Simulation summary

- BiSbTe3 [P2/m], C replacing Te (C_Te), an ordered alloy, on the 1a site with 4 Sb + 2 Bi neighbours at a mean 3.21 Å: DD-RSH-CAM shortest C–Sb separation, defect charge -2 2.22 angstrom, displacement of C from the lattice site in charge state -2 0.82 angstrom
- H diffusion into the Si-terminated TaSi2(10-12) surface, the most weakly bound atom of an adsorbed layer of 9.8 H atoms/nm² (10 per cell), with the others left on the surface, from its most stable site up to 2.15 Å deep to that 2.15 to 4.3 Å deep: RPBE on rescaled rev-vdW-DF2 geometries (remark: not checked against measurements; metastable, as a structure with another adatom moved lies lower; the saddle leads to a state with another adatom moved; not the effective barrier, as the route passes a lower minimum that would trap the atom) energy of the saddle point relative to the starting site, without zero-point energy 0.47 eV
- gaseous TaMeCl2, name: dichloro(methyl)tantalum: binary-encounter-Bethe (BEB) theory on G0W0 levels//ωB97X-D3(BJ) (remark: not checked against measurements; a ground state's spin is unsure) total electron impact ionisation cross-section at 50 eV 15.3 Å², total electron impact ionisation cross-section at 70 eV 15.7 Å², total electron impact ionisation cross-section at 100 eV 14.9 Å², total electron impact ionisation cross-section at 200 eV 11.5 Å², total electron impact ionisation cross-section at 500 eV 6.58 Å², total electron impact ionisation cross-section at 1000 eV 3.95 Å²
- tantalum nitride [P-62m], vacancy-mediated W diffusion, on Ta's site, paired with a vacancy of Ta: r2SCAN meta-GGA (remark: not checked against measurements; may not be converged with the cell's size) binding energy of the solute–vacancy pair (positive values mean binding) 0.46 eV
- aqueous complex formation ([Sr(H2O)9]^2+ + C4H4O6^2- = [Sr(C4H4O6)(H2O)6] + 3 H2O), ligand, in any protonation state: L-tartrate: ωB97M-V/SMD//B3LYP-D4 with 12 explicit outer waters (remark: this method missed its lab check; the method's mean absolute error on like measurements is 2.5 log units) lg K for complex formation at 25 °C 0.5, standard-state reaction Gibbs free energy (25 °C) -2.7 kJ/mol
- amorphous In-Ga-Zn oxide (In:Ga:Zn = 1:3:6), metal with a share of the trapped electrons at an O vacancy holding one H (charge -1; with two electrons trapped on metals): HSE06 ΔSCF on r2SCAN geometries (remark: not checked against measurements; a learned potential made the glass; without the cell's charged background, about 0.2 eV higher per unit of positive charge; some sites may ionize in a larger cell; some sites aren't minima in HSE06; some sites include a lasting rearrangement of the glass; most sites are probably less stable than at charge +1) ΔEB(Ga 2p) relative to the Ga average in the defect-free film (mean of 23 sites where the atom is Ga) -0.61 eV, lowest Ga 2p binding energy shift among 23 Ga sites with respect to the Ga average in the defect-free film -1.11 eV, Ga 2p core-level binding energy shift relative to the Ga average in the defect-free film (maximum over 23 sites where the atom is Ga) -0.18 eV
- second intermediate in the aqueous cleavage of the Si-N bond of Si(NH2)3-N(CH3)SiH3 (a cluster model of SiCN) by HF with H3O⁺, 3 further explicit waters, etchant at 1 mol/L, its parts already together, associative path; at this point: adduct: ωB97M-V/SMD//B3LYP-D4 WBI(Si–O, new bond) 0.74
- SiO2 on the {0001} faces of 4H-SiC (structural model 4), added O atom (bonded to 1 H at 0.96 Å and 1 C at 1.40 Å with an angle of 110°; 0.5 Å into the amorphous SiO2 from the interface at the Si face (0001) of 4H-SiC) at a regular C-C bond with added O (charge 0; 0.5 Å into the 4H-SiC from the interface at the Si face (0001) of 4H-SiC) in a stack: HSE06 hybrid DFT (remark: one small model of the interface; a bond of the stack has broken; the named bond stays whole, and another breaks) IAO atomic charge of oxygen in the electronic ground state -0.55 e
- Cl_O defect in a-Ga-Zn-O (Ga/Zn = 5/1), mean over sites: r2SCAN meta-GGA (remark: a learned potential made the glass; not checked against measurements) Fermi level, counted upwards from the conduction band minimum, at which the ion takes two electrons and parts into a neutral O vacancy and a distant ion (charge +1) -0.13 eV
- clean hexagonal La2O3(0001), ordered monolayer of the amine C8H19N (R-NH2 → RNH2*, R = octyl): optB88-vdW on rev-vdW-DF2 geometries (remark: not checked against measurements; a small difference, which magnifies errors) grafting energy per additional molecule between grafting densities of 2.99 and 3.74 nm⁻² (negative = favourable) -1.8 eV, grafting energy per additional molecule between grafting densities of 3.74 and 4.99 nm⁻² (negative = favourable) -0.5 eV
- bare β-Ga2O3(010), gain peak (mostly the antisymmetric C-H stretch of CH3 bonded to N) in the infrared difference spectrum (after less before, reacting groups only, field normal to the surface, 20 cm-1 line width) of the step SiMe3(NMe2) → SiMe3* + NMe2*, 1.4 nm² cell: r2SCAN+rVV10 (remark: such values missed their lab check in r2SCAN+rVV10; the product may have lower forms) wave number (harmonic) 3137 cm^-1
- reaction CHNH2* → NH2* + CH* on Al/Cu-terminated η2-CuAl(001) (axes b < c < a): rev-vdW-DF2 (remark: this method missed its lab check) ETS − EIS, with the adsorbed reactant as initial state 1.02 eV
- HfO2:Er (Pca2₁, 6.25% cation-site substitution, 1.56% of O sites vacant for charge balance), (001) film at -2% biaxial strain, one quasi-random Hf30Er2O63 cell, uniform polarization reversal with oxygen crossing the cation planes, through Pbcm: DFT (PBEsol) (remark: not checked against measurements) energy barrier for polarization reversal 143.0 meV per formula unit, end-point energy difference of the switching path (final minus initial) at fixed dopant arrangement 2.3 meV per formula unit, switched charge density along c divided by two (Ps) 66.6 μC cm⁻²
- V_O filled by one H in amorphous In-Ti-O, In:Ti = 5:1, mean over sites: DD-PBE0 (remark: a learned potential made the glass; not checked against measurements; single trapped electrons weren't searched, and may be lower in hybrids; some of its traps are shallow in r2SCAN, and may ionise in a larger cell; leaves out sites that trap nothing; at some sites another trap is over 1 eV lower) transition level ε(+1/-1) measured down from the CBM -0.47 eV, E_CBM − ε(+1/-1), with any energy-lowering hop made in each charge state -0.56 eV
- amorphous In-Ga-Zn oxide (In:Ga:Zn = 1:1:4), O atom (bonded to 1 In, 1 Ga and 1 Zn; 3.64 Å from the defect) at interstitial H (charge +1; as a hydroxyl; nearest metals Zn at 2.4 Å, In at 2.5 Å, Zn at 2.5 Å, In at 2.6 Å and Zn at 2.7 Å): HSE06 on r2SCAN geometries (remark: such values missed their lab check; a learned potential made the glass; includes a lasting rearrangement of the glass) electric quadrupole coupling constant C_Q of the O-17 nucleus 2.59 MHz
- a single V adatom on Al(100): r2SCAN+rVV10 nearest-neighbour distance to Al at the saddle point for the most facile hop 2.52 angstrom, transition-state height above the clean surface's topmost atom, for the lowest-barrier hop 1.76 angstrom, magnitude of the adatom's Hirshfeld magnetic moment (spin only) at the easiest hop's transition state 3.51 μ_B
- dissociation of Al(C2H5)3* into Al(C2H5)2* and C2H5* on the Al-terminated RuAl(100) slab precovered by PF3 at 1.9 per nm², 1.07 nm² cell: harmonic transition-state theory on rev-vdW-DF2 (remark: this method missed its lab check on clean surfaces' barriers; no saddle, and the path may rise further; may be too fast, as any rise to the separated fragments isn't counted) decadic logarithm of the reactive sticking coefficient at 300 °C in the absence of blocking by the layer 0.0
- a shorted capacitor of monoclinic (P21/c) HfO2 (001) between Rh(110) electrodes, 8 cation planes thick, clamped to the polar phase's lattice, twofold axis a along the polar phase's long axis, fcc Rh strained to fit the film, abrupt single-domain model, at the wider of its two interfaces: r2SCAN+rVV10 (remark: not checked against measurements) areal density of O(film)–Rh(electrode) contacts 8.9 per nm², d_min(O_film–Rh_electrode) 1.97 angstrom, average length of interfacial contacts between O atoms of the film and Rh atoms of the electrode 2.13 angstrom, areal density of Hf(film)–Rh(electrode) contacts 21.7 per nm², d_min(Hf_film–Rh_electrode) 2.76 angstrom, average length of interfacial contacts between Hf atoms of the film and Rh atoms of the electrode 3.26 angstrom
- F-terminated Si(100)-(2×1) (one F per dimer atom), reacted HCOOH (inserted into a surface Si-Si bond), coverage 0.85 per nm²: r2SCAN on r2SCAN+rVV10 geometries (remark: other products may be lower) ΔE_vac relative to the adsorbate-free surface -0.76 eV
- Al3Zr [I4/mmm], free-standing 1.08 nm thick (001) film, D023 structure, 7 atomic layers, both faces Al-terminated and cut 2.14 Å above the next Al/Zr layer: PBEsol on rescaled r2SCAN geometries (remark: this method missed its lab check on elements' work functions) electron work function 4.32 eV
- β-silicon nitride [P6_3/m], Bi replacing Si (Bi_Si), charge 0, spin 1/2, about Cs symmetry, nucleus: Si with 4 N at 1.69 to 1.76 Å, 1.69 Å from the atom with the most spin, mean of 2 alike: r2SCAN on HSE06 geometries (remark: this charge is never the stable one) Voronoi spin population of the atom 0.003 electrons
- oxidative addition (OA) saddle point of the gas-phase reaction CoH(PF3)3 + CH3CH2I → CoH(C2H5)I(PF3)3, singlet path: ωB97X-D3(BJ) absolute frequency of the imaginary mode 454 cm^-1, Σq_Hirshfeld (atoms of reactant 1) -0.11 e
- Ga-N bond breaking by H3PO4(aq) in GaN modeled as a GaCl2(H2O)-NHGa(OH)2(H2O) cluster, 3 further explicit waters, etchant at 1 mol/L, a path on which the metal first binds the new group: ωB97M-V/SMD//B3LYP-D4 (remark: this method missed its lab check; includes the metal's uptake of water; the metal may hold too few waters; forms with a further bridge, which can be much lower, were left out) free energy of the pre-reaction complex with respect to the isolated reactants at 25 °C -3.9 kJ/mol, Gibbs free energy of the first transition state (Ga-O bond formation) relative to the separated reactants at 25 °C 8.4 kJ/mol, intermediate free energy referenced to the free reactants (bond not yet broken, entering group other than water bonded to the metal, 25 °C) -21.2 kJ/mol, relative free energy of TS2 at 25 °C (Ga-N cleavage, separated reactants taken as zero) 37.6 kJ/mol, relative Gibbs energy of the post-reaction complex (25 °C, separated reactants as zero) -52.7 kJ/mol
- zincblende GeSi [F-43m], W replacing Si (W_Si), ordered model, charge -1, 1 unpaired electron, no free-carrier scattering, 1e20 defects/cm³: HSE06 (partly with r2SCAN force constants) + T-matrix and Boltzmann transport (remark: the same calculation in r2SCAN missed its lab check on dopants that give free carriers; leaves out scattering by the defect's spin or reorientation; from a small supercell, whose images affect the defect strongly; the real, disordered material conducts heat much less well; the force constants are rough) decrease in the lattice contribution to the thermal conductivity at room temperature 74 %, additional thermal resistivity at room temperature 21 m K/kW